DFT results

r2SCAN+rVV10 gives Cs2Sc2Sb2S in I4/mmm a perceptual lightness L* of 65, an a* (CIELAB colour) of -4, a b* value of -2 and a C* of 5.

r²SCAN predicts that Cu₄GaAl in C2/m has a perceptual lightness L* of 84, an a* (CIELAB colour) of 0.00, a b* value of 4 and a C* of 4.

r²SCAN predicts that La₃Au₄Zn₇ in C2/m has a perceptual lightness L* of 84, an a* (CIELAB colour) of -2, a b* value of 5 and a C* of 6.

r²SCAN gives Nb₃Te₂ in P2₁/m a perceptual lightness L* of 76, an a* (CIELAB colour) of 0.00, a b* value of 2 and a C* of 2.

r²SCAN predicts that Ca2Pt4Ge3Si in P-4m2 has a perceptual lightness L* of 82, an a* (CIELAB colour) of 0.00, a b* value of 14 and a C* of 14.

r²SCAN gives Pd₃Te₂Se₂ in C2/m a perceptual lightness L* of 87, an a* (CIELAB colour) of 0.00, a b* value of 2 and a C* of 2.

r²SCAN gives La₂RhPd in Amm2 a perceptual lightness L* of 79, an a* (CIELAB colour) of -2, a b* value of 4 and a C* of 5.

r²SCAN gives YbNiC₂ in Amm2 a perceptual lightness L* of 67, an a* (CIELAB colour) of 2, a b* value of 2 and a C* of 2.

r²SCAN gives Sr₂Pd₁₂Cu₅ in R3̄m a perceptual lightness L* of 77, an a* (CIELAB colour) of 3, a b* value of 2 and a C* of 3.

r²SCAN predicts that ZrAu₈ in I4/mmm has a perceptual lightness L* of 72, an a* (CIELAB colour) of 17, a b* value of -4 and a C* of 17.

r2SCAN+rVV10 predicts that ZrSb in P6₃/mmc has a perceptual lightness L* of 72, an a* (CIELAB colour) of 2, a b* value of 0.00 and a C* of 2.

r²SCAN predicts that Rh2PdSn2 in P4/mbm has a perceptual lightness L* of 72, an a* (CIELAB colour) of -2, a b* value of 5 and a C* of 6.

r²SCAN gives SrNiIrAl5 in Imm2 a perceptual lightness L* of 78, an a* (CIELAB colour) of 2, a b* value of 6 and a C* of 7.

r²SCAN predicts that SrRh12B6 in R-3m has a perceptual lightness L* of 80, an a* (CIELAB colour) of 2, a b* value of 1 and a C* of 2.

r²SCAN gives ScCuAg in P4/nmm a perceptual lightness L* of 77, an a* (CIELAB colour) of -7, a b* value of 7 and a C* of 11.

r²SCAN gives Hf₇As₂P₂ in Imm2 a perceptual lightness L* of 75, an a* (CIELAB colour) of 1, a b* value of 3 and a C* of 3.

r2SCAN+rVV10 gives BaGaSbF in P4/nmm a perceptual lightness L* of 70, an a* (CIELAB colour) of -8, a b* value of 12 and a C* of 14.

r²SCAN predicts that Mo₄Rh₅Zn in P4/mmm has a perceptual lightness L* of 85, an a* (CIELAB colour) of -1, a b* value of 1 and a C* of 1.

r²SCAN predicts that Ag₄Au₈In in Pmm2 has a perceptual lightness L* of 90, an a* (CIELAB colour) of 1, a b* value of 20 and a C* of 20.

r²SCAN predicts that WIr₂Zn in P4/mmm has a perceptual lightness L* of 82, an a* (CIELAB colour) of 0.00, a b* value of 2 and a C* of 2.

r²SCAN gives Ba₂Ca₂Mg₁₅ in R3̄m a perceptual lightness L* of 91, an a* (CIELAB colour) of 0.00, a b* value of 4 and a C* of 4.

r²SCAN gives Zr₂GeSb in R3̄m a perceptual lightness L* of 75, an a* (CIELAB colour) of 1, a b* value of 3 and a C* of 3.

r²SCAN predicts that LaMg₃Cu₈ in R3m has a perceptual lightness L* of 84, an a* (CIELAB colour) of 0.00, a b* value of 12 and a C* of 12.

r²SCAN gives Nb₅W₄Al in P4/mmm a perceptual lightness L* of 82, an a* (CIELAB colour) of 1, a b* value of 3 and a C* of 3.

r²SCAN gives LaPt₄In in Cmmm a perceptual lightness L* of 82, an a* (CIELAB colour) of -1, a b* value of 5 and a C* of 5.

r2SCAN+rVV10 gives SnIrS₃ in P2₁/m a perceptual lightness L* of 70, an a* (CIELAB colour) of 5, a b* value of 5 and a C* of 7.

r²SCAN gives Co2PtSe4 in Fd-3m a perceptual lightness L* of 77, an a* (CIELAB colour) of -3, a b* value of 4 and a C* of 5.

r²SCAN gives SrIr₂Ga₂B in P4/mmm a perceptual lightness L* of 70, an a* (CIELAB colour) of 6, a b* value of 0.00 and a C* of 6.

r²SCAN gives Sc₃HfC₂Se₂ in P3m1 a perceptual lightness L* of 70, an a* (CIELAB colour) of -1, a b* value of 4 and a C* of 4.

r²SCAN predicts that Sr₂MgPd₄Si₃ in P4̄m2 has a perceptual lightness L* of 82, an a* (CIELAB colour) of -2, a b* value of 15 and a C* of 15.

r²SCAN gives CaLaAuSi₃ in Fmmm a perceptual lightness L* of 73, an a* (CIELAB colour) of -4, a b* value of 0.00 and a C* of 4.

r²SCAN gives MnPt2Zn in P4/mmm a perceptual lightness L* of 79, an a* (CIELAB colour) of 2, a b* value of 4 and a C* of 4.